Calculated properties

Compound & Theory & Remark & Result \\
\hline
interface of AlxGa1−xAs (x = 0.75) with In0.125Al0.125Ga0.75As0.375P0.625 on a (001) GaAs substrate & HSE06 with spin–orbit coupling & - & conduction band discontinuity ΔE_c (positive if higher in the second layer) 0.0340 eV; valence band discontinuity ΔE_v (positive if higher in the first layer) -0.138 eV; theoretical bandgap of the first layer 1.96 eV; theoretical bandgap of the second layer 1.86 eV \\
film of orthorhombic antimony trisulfide (100) on tetragonal calcium molybdate (001) & r2SCAN+rVV10 with HSE06 band edges & - & valence band discontinuity ΔE_v (positive if higher in the film) 2.59 eV; conduction band discontinuity ΔE_c (positive if higher in the film) -0.440 eV \\
Fd-3m TiW(111) [bcc (111)] on R-3m Bi2Te3(0001) & r2SCAN+rVV10 & - & shortest distance across the interface 2.69 angstrom; interface dipole barrier -1.00 eV \\
C15 YPt2(110) covered by cubic LaZn(110) & r2SCAN+rVV10 & - & work of interfacial separation 2.93 J/m2; shortest distance across the interface 2.49 angstrom; contact potential difference V_CPD -1.22 eV \\
cubic cesium hydride (100) covered by cubic hafnium oxide (111) & r2SCAN+rVV10 & - & work of interfacial separation 0.481 J/m2; shortest distance across the interface 1.91 angstrom; interface dipole barrier 1.49 eV \\
trigonal Co2AlSi2(01-11) deposited on tetragonal barium titanate (100) & r2SCAN+rVV10 with HSE06 band edges & this method failed a lab check: a barrier's change between two metals on one substrate & n-SBH 0.101 eV; p-SBH 3.18 eV \\
orthorhombic BaAg2(011) covered by hexagonal Ti2GaC(0001), lattice match 2 & r2SCAN+rVV10 & - & work of interfacial separation 2.06 J/m2; shortest distance across the interface 2.64 angstrom; contact potential difference V_CPD 2.50 eV \\
cubic V3Ge(110) covered by fcc aluminum(110) & r2SCAN+rVV10 & - & work of interfacial separation 4.51 J/m2; shortest distance across the interface 2.50 angstrom; contact potential difference V_CPD 0.138 eV \\
rhombohedral indium borate (10-11) covered by fcc platinum(111), lattice match 2 & r2SCAN+rVV10 & this method failed a lab check: work of separation & work of interfacial separation 1.11 J/m2 \\
film of orthorhombic strontium metavanadate (100) on monoclinic aluminum niobate (001) & r2SCAN+rVV10 with HSE06 band edges & - & valence band discontinuity ΔE_v (positive if higher in the film) -2.24 eV; conduction band discontinuity ΔE_c (positive if higher in the film) -3.15 eV \\
film of trigonal lanthanum oxide (0001) on wurtz-stannite Cu2MgSiS4(110) & r2SCAN+rVV10 with HSE06 band edges & - & valence band discontinuity ΔE_v (positive if higher in the film) -1.51 eV; conduction band discontinuity ΔE_c (positive if higher in the film) 0.656 eV \\
cubic silicon(110) covered by tetragonal Ba2HfS4(001), lattice match 2 & r2SCAN+rVV10 & - & work of interfacial separation 0.764 J/m2; shortest distance across the interface 2.21 angstrom; interface dipole barrier -2.40 eV \\